CsAg2Br3 (Cmcm) by r²SCAN+rVV10 shifted to the HSE06 gap -> refractive index na at 589 nm 1.94, nb(589 nm) 1.96, index of refraction along c at a wavelength of 589 nm 1.93
CsLiUF8 (I-4) by r²SCAN shifted to the HSE06 gap -> no(589 nm) 1.61, index of refraction along c at a wavelength of 589 nm 1.65
LiCrP2O7 (P21) by r²SCAN+U shifted to the HSE06 gap -> refractive index at 589 nm at 41° to the c axis 1.66, nb(589 nm) 1.69, refractive index at 589 nm in a direction 22° from the a axis 1.70
MnInGaO4 (manganese indium gallium oxide) (Imma) by r²SCAN+U shifted to the HSE06 gap -> refractive index na at 589 nm 2.03, nb(589 nm) 2.07, index of refraction along c at a wavelength of 589 nm 2.06
BiSbS3 (Pnma) by r²SCAN+rVV10 shifted to the HSE06 gap -> refractive index na at 589 nm 4.14, nb(589 nm) 4.17, index of refraction along c at a wavelength of 589 nm 3.74
BiGaO3 (bismuth gallium oxide) (Cm) by r²SCAN shifted to the HSE06 gap + spin-orbit coupling -> refractive index at 589 nm at 15° to the c axis 2.22, nb(589 nm) 2.41, refractive index at 589 nm in a direction 18° from the a axis 2.41
CeEr3S6 (P21/m) by r²SCAN shifted to the HSE06 gap -> n(589 nm) at 42° from the b axis 2.42, refractive index at 589 nm in a direction 39° from the a axis 2.49, refractive index at 589 nm at 34° to the c axis 2.51
MgHgTe2 (magnesium mercury telluride) (P3m1) by r²SCAN+rVV10 shifted to the HSE06 gap -> no(589 nm) 4.08, index of refraction along c at a wavelength of 589 nm 4.91
K2CaSnSe4 (I-42m) by r²SCAN+rVV10 shifted to the HSE06 gap -> no(589 nm) 2.41, index of refraction along c at a wavelength of 589 nm 2.52
MgZnSe2 (magnesium zinc selenide) (Pmc21) by r²SCAN+rVV10 shifted to the HSE06 gap -> refractive index na at 589 nm 2.38, nb(589 nm) 2.36, index of refraction along c at a wavelength of 589 nm 2.38
LiCrSnF6 (lithium chromium tin fluoride) (P312) by r²SCAN+U shifted to the HSE06 gap -> no(589 nm) 1.70, index of refraction along c at a wavelength of 589 nm 1.71
RbKAuI (rubidium potassium gold iodide) (R3m) by r²SCAN+rVV10 shifted to the HSE06 gap -> no(589 nm) 2.06, index of refraction along c at a wavelength of 589 nm 2.05